Simulation summary

Calculations on BaGa12O19 [P63mc] with r2SCAN meta-GGA yield a density of 6.31 g/cm³, an energy above competing phases of 0 meV/atom and a cohesive energy of 4.99 eV/atom.
With the learned potential PET-MAD, at its own relaxed structure and not DFT's, we obtain for AuAl [No. 194] a volume in a learned potential, at its own relaxed structure of 18.45 Å³ per atom, a formation energy in a learned potential, at its own relaxed structures of -0.308 eV per atom and an energy above rivals in a learned potential, at its own relaxed structures of 93 meV per atom. Measurements on AuAl (phase not stated) find a formation enthalpy of -18.5 kcal/mol (298 K).
Calculations on CsRbSc6In6(NO2)2F40 [No. 6] with r2SCAN meta-GGA yield a volume of 13.8 Å³/atom.
Calculations on the (0001) surface of ScMgCBr [P63mc] with r2SCAN meta-GGA (remark: may be polar) yield a surface energy of 0.55 J/m2.
With HSE06 hybrid DFT, we obtain for Lu2BeO4 [No. 12] a calculated least direct gap of 4.80 eV.
Calculations on Hf7Si [No. 11] with r2SCAN meta-GGA yield a formation energy of -0.23 eV/atom.
Calculations on Co3Ni4Pt [P4/mmm] with DFT-LDA yield a magnetic moment of 0.99 μB/atom.
With r2SCANh, we obtain for 2H α-In2Se3 a magnetic moment of 0.00 μB/atom.
Calculations on Fe2MoO5 [No. 11] with r2SCAN+U yield a volume of 14.2 Å³/atom.
Calculations on W2Fe3Ge [P63/mmc] with r2SCAN+rVV10 yield a largest atomic moment of 2.51 μB, a magnetisation of 1.13 T, a size of the spin polarisation at Fermi level of 15 % and a lead of parallel spins over the best other order of 25 meV per magnetic atom.
Calculations on Cr3GeC [Cmcm] (double counting: fixed, bands: pbesol, kelvin: 600) with PBEsol+DMFT at 600 K with a fixed double counting, paramagnetic yield a paramagnet's gap by DMFT of 0.0 eV, a mass enhancement by DMFT of 2.10, an electronic heat capacity coefficient γ by DMFT, per formula unit of 32.3 mJ/(mol K²), a paramagnet's largest lasting local moment along one axis by DMFT of 1.20 μB and a largest instantaneous local moment along one axis by DMFT of 2.31 μB.
With HSE06 hybrid DFT, we obtain for (ClOF3)(ClF3) [No. 19] a calculated least direct gap of 4.99 eV.
With r2SCAN+rVV10, we obtain for Sc2SiTe5 [P-1] a density of 5.16 g/cm³, an energy above competing phases of 108 meV/atom, a cohesive energy of 4.07 eV/atom and a states at Fermi level of 0.04 per eV per atom.
With r2SCAN+U, we obtain for NaCuMnGeO4 [No. 82] a density of 4.47 g/cm³ and an energy above competing phases of 80 meV/atom.
Calculations on KAgMnTe2 [No. 129] with r2SCAN+rVV10 yield a density of 5.14 g/cm³, an energy above competing phases of 80 meV/atom, a cohesive energy of 3.14 eV/atom and a states at Fermi level of 0.42 per eV per atom.
Calculations on ScAsO4 (010) [No. 13] with r2SCAN meta-GGA yield an ionization potential of 8.39 eV.
With r2SCAN meta-GGA, we obtain for Gd2UO6 [No. 71] a bulk modulus of 191 GPa.
Calculations on GeS2 [Fd-3m] with r2SCAN+rVV10 yield a magnetic moment of 0.00 μB/atom.
With r2SCAN meta-GGA, we obtain for Sr4CaSi2 [No. 15] a formation energy of -0.37 eV/atom.
With r2SCAN+rVV10, we obtain for AlSbSiO6 [No. 102] a formation energy of -2.56 eV/atom.
With r2SCAN meta-GGA, we obtain for TaMnSi2 [No. 62] a magnetic moment of 0.00 μB/atom.
Calculations on MnRhBi3 [No. 65] (double counting: fixed, kelvin: 600) with PBEsol+DMFT at 600 K with a fixed double counting yield a magnetic ions' share of the states at the poorer edge of the gap by DMFT, taken as 0 if there is no gap or a wide band sets it of 0.00 %.
With r2SCAN meta-GGA, we obtain for Sc2HfN [No. 12] a density of 6.78 g/cm³, an energy above competing phases of 23 meV/atom, a cohesive energy of 5.88 eV/atom and a states at Fermi level of 0.52 per eV per atom.
With r2SCAN+D4, we obtain for Bi2Po2S (0001) [No. 166] an ionization potential of 5.09 eV.